First-principles data

Task: estimate the HSE06 result for C-site O paired with C-site S (O_C–S_C) in 4H-SiC in P63mc (most favourable atomic arrangement for each defect charge) (remark: not checked against measurements).
Answer: relaxation volume ΔV_rel of the +2 charge state, Fermi energy at the valence band edge 10.4 Å³, relaxation volume of the defect with charge +2, electron chemical potential at the CBM 11.2 Å³, gradient of formation energy against tensile biaxial strain, (001) plane, charge +2, p-type limit (EF at VBM) -337 meV/%, dE_f/dε for uniaxial stress ∥ [100] (ε > 0 in tension, q = +2, EF = E_VBM, min. over orientations) -266 meV/% and max ∂E_form/∂ε for [100] uniaxial stress, tension positive, maximum taken over orientations, charge state q = +2, εF = VBM -47 meV/%

Task: estimate the r2SCAN result for Al-site Be paired with Al-site Ti (Be_Al–Ti_Al) in Al1 N1 (most favourable atomic arrangement for each defect charge) (remark: not checked against measurements).
Answer: relaxation volume in charge state 0 -1.8 Å³, rate of change of formation energy with (001) in-plane biaxial tensile strain at charge 0 4 meV/%, lowest slope of formation energy vs. tensile strain among defect orientations, uniaxial stress along [100], charge 0 -3 meV/% and strain derivative of the defect formation energy for uniaxial stress along [100] (tensile strain positive), charge state 0, maximum over defect orientations 3 meV/%